Simulation summary

PW6B95-D3(BJ)//ωB97X-D3(BJ) run on gas-phase reaction Si(CH3)4 + CH3OH → Si(CH3)3(OCH3) + CH4 (remark: the same calculation in ωB97M-V missed its lab check on activation energies) finished: activation enthalpy at 298 K (from separated reactants, singlet path) = 187.5 kJ/mol